Calculated properties

At the r2SCAN+rVV10//rev-vdW-DF2 level, the formation of adsorbed atomic Al and adsorbed N(CH3)3 from Al(N(CH3)3)* on Mo(110) (remark: the same calculation in rev-vdW-DF2 missed its lab check) shows an activation energy from the adsorbed reactant of 1.09 eV.

According to r²SCAN, the point defect Y_{Zn} in inverse spinel Zn2SnO4 in P4_122 (on the 4c site with 4 O neighbours at a mean 1.99 Å) has a minimum Y–O interatomic distance in charge state +1 of 2.11 Å and an Y dopant offset from the lattice site at q = +1 of 0.02 Å.

According to r2SCAN on r2SCAN+rVV10 geometries, a surface O atom (bonded to Si, and to Mo of the adsorbate; 0.2 Å below the adsorbate-free surface's top heavy atom) beside reacted MoOCl4 (inserted into a surface Si-O bond) on dried amorphous SiO2 surface with strained, exposed Si and a free OH density of 1.4 nm⁻² (coverage 0.69 per nm²) (remark: one small patch, and a learned potential made the glass; the surface is metastable, as it has a lower form; other products may be lower) has a ground-state partial charge on O from Bader analysis of -1.23 e and a Bader charge of O with the core hole (hole charge included) of -0.81 e.

At the DD-PBE0 on HSE06 geometries level, the point defect O_{i} in ferroelectric orthorhombic HfO2 (charge +1, spin 1/2, about C1 symmetry) (remark: this charge is never the stable one; the electron may be partly the host's own) shows a sum of Hf atomic spin populations of -0.01 electrons and a sum of O atomic spin populations of 1.01 electrons.

According to r2SCAN+rVV10//rev-vdW-DF2, the reaction Cu(hfac)* + O* → Cu(CF3C(O)CC(CF3)O)* + OH* on Cu(111) (hfac: hexafluoroacetylacetonate) (remark: the same calculation in rev-vdW-DF2 missed its lab check) has an energy barrier measured from the isolated adsorbed reactants of 1.59 eV.

At the scalar-relativistic r2SCAN level, an isolated pair of neutral Sn and Ta atoms (lowest electronic state found, classical scattering by the repulsive part of the potential, Sn striking Ta at rest, by laboratory energy) (remark: not checked against measurements) shows an elastic stopping cross section at 166 eV of 438 eV Å², an elastic stopping cross section at 497 eV of 848 eV Å², an elastic stopping cross section at 1656 eV of 1620 eV Å² and an elastic stopping cross section at 4968 eV of 2740 eV Å².

According to r²SCAN, the point defect Co_{i} in Si-I (in its lowest form at each charge) (remark: the spin is unsure) has a relaxation volume ΔV_rel of the 0 charge state of 5.6 Å^3, a strain derivative of the formation energy in charge state 0 under tensile biaxial strain in the (001) plane of -43 meV/% and a formation energy change per unit tensile strain under [110] uniaxial stress, defect charge 0 of -20 meV/%.

At the RPBE//rev-vdW-DF2 level, the reaction Mo(N(CH3)2)2* + H* → Mo(N(CH3)2)* + HN(CH3)2* on Si-terminated Mo3Si(110) (remark: this method puts whole depositions too far uphill) shows a reaction energy at infinite separation of the adsorbed species of -0.14 eV.

At the HSE06 on r2SCAN geometries level, an O atom (bonded to 1 In and 3 Zn; 3.53 Å from the defect) at an O vacancy holding one H (charge -1; as H on metal; the missing O was bonded to 3 In and 1 Zn; nearest metals Zn at 1.6 Å, In at 2.0 Å, In at 2.3 Å, In at 2.5 Å and Ga at 3.6 Å) in amorphous form of InGaZnO4 (remark: such values missed their lab check; a learned potential made the glass; metals trap two of the electrons, and in HSE06 such forms are almost never as stable as charge +1) shows a NQCC C_Q for ¹⁷O of 3.30 MHz.

At the rev-vdW-DF2 level, V_O + V_O (adjacent, same plane) in freestanding 1L SnO (remark: not checked against measurements) shows an E_bind (positive = bound) for neutral pair from neutral constituents of 0.44 eV.

According to B2GP-PLYP-D3(BJ)//ωB97X-D3(BJ), the MoCl(CO)3⁺ + Cl + 2e⁻ channel in electron ionization of gaseous MoCl2(CO)3 (remark: not checked against measurements; a ground state's spin is unsure) has a thermochemical onset at 0 K of 11.56 eV.

According to r²SCAN, a Zn atom (neighbours O at 1.94, 1.96 and 2.03 Å; H at 1.64 Å; nearest metal Zn at 2.79 Å; 1.64 Å from the defect) at an O vacancy holding two H (charge 0; as two H on metals; the missing O was bonded to 2 In and 2 Zn; nearest metals Zn at 1.9 Å, Zn at 2.3 Å, In at 2.4 Å, In at 2.6 Å and Zn at 2.7 Å) in amorphous indium zinc oxide with an atomic In:Zn ratio of 1:3 (remark: such values missed their lab check; a learned potential made the glass; includes a lasting rearrangement of the glass) has a ⁶⁷Zn quadrupolar coupling constant C_Q of 30.3 MHz and an asymmetry parameter η of the electric field gradient tensor of 0.51.

According to r²SCAN, an O atom (bonded to 1 Ga and 2 Zn; to 1 Ga and 3 Zn without the defect; 2.60 Å from the defect) at interstitial H (charge +1; as a hydroxyl; nearest metals Zn at 2.4 Å, Zn at 2.5 Å, Zn at 2.6 Å, Zn at 2.8 Å and Zn at 2.9 Å) in amorphous mixed oxide of indium, gallium and zinc in the atomic proportions 1:3:6 (remark: not checked against measurements; a learned potential made the glass; includes a lasting rearrangement of the glass; without the cell's charged background, about 0.2 eV higher per unit of positive charge; with the core hole its sign may differ) has an initial-state O 1s binding energy relative to the average for oxygen in the defect-free film of 0.06 eV and an initial-state O 1s core-level binding energy shift relative to the same atom in the defect-free structure of -0.09 eV.

According to optB88-vdW//rev-vdW-DF2, Ru(CO)2(ads) → Ru(CO)(ads) + CO(ads) on Ru(10-11) (remark: this method puts whole depositions too far uphill) has a reaction energy at infinite separation of the adsorbed species of -0.06 eV.

According to rev-vdW-DF2, the reaction Ni(tmeda)* → Ni* + tmeda* on Ni-terminated δ-Ni2Si(100) (axes b < a < c) (tmeda: tetramethylethylenediamine) (remark: this method missed its lab check) has an activation energy from the adsorbed reactant of 0.91 eV.

According to DD-r2SCAN, the point defect Hg_{Ga} in beta-Ga2O3 (on the Ga site with 6 O neighbours at a mean 2.00 Å, net spin 2 μB at charge +1 and 1 μB at charge 0) has an E(+/0) - E_VBM of 1.72 eV and an E_CBM - E(+/0) of 3.82 eV.